- chalcopyrite copper gallium telluride [I-42d, #122]: HSE06 calculated minimum direct band gap 1.33 eV, ρ_calc 5.83 g/cc, energy relative to the most stable decomposition products -73 meV/atom; vs experiment: band gap 1.24 eV (300 K, p-type), density 5.87 g/cm³ (chalcopyrite)
- rhombohedral Lu2PI [R-3m, #166]: r²SCAN ρ_calc 8.43 g/cc, energy relative to the most stable decomposition products 157 meV/atom, atomization energy per atom 4.64 eV atom⁻¹, density of states at the Fermi energy 0.38 per eV per atom